First-principles data

Calculations on GeV3O9 (space group P4/ncc) with r2SCAN+U yield a largest local moment of 0.67 μB, a magnetic polarization J of 0.00 T and an E(lowest non-FM order) − E(FM) of -2 meV per magnetic atom.
Calculations on TiV15O24 (space group P1) with r2SCAN+U (remark: the magnetic order is undecided) yield a largest local moment of 1.72 μB, a magnetic polarization J of 0.14 T and an E(lowest non-FM order) − E(FM) of -11 meV per magnetic atom.
Calculations on ReMnIr6 (space group P4/mmm) with r²SCAN yield a largest local moment of 3.68 μB, a magnetic polarization J of 0.00 T, an abs((N_↑ − N_↓)/(N_↑ + N_↓)) at EF of 0.00 % and an E(lowest non-FM order) − E(FM) of -27 meV per magnetic atom.
With r2SCAN+D4, we obtain for NbTe2 (space group P63/mmc) (remark: the magnetic order is undecided) a largest local moment of 0.64 μB, a magnetic polarization J of 0.13 T, an abs((N_↑ − N_↓)/(N_↑ + N_↓)) at EF of 26 % and an E(lowest non-FM order) − E(FM) of 0.0 meV per magnetic atom.